Compound  Symmetry  Theory  Mixing energy relative to YTaO₄ and LaTaO₄ in the P2/c structure [meV per atom]  Hole eff. mass (directional harmonic avg.) [m₀]
LaYTa₂O₈  P2, #3  DFT (PBEsol)  12.31  2.086